Task: estimate the r²SCAN result for Pd2SrRaO6 (P3m1) (remark: doubtful: the cell and its end members may not have kept one structure).
Answer: E_mix (ref. RaPdO3 and SrPdO3, both P63mc) 17.37 meV atom⁻¹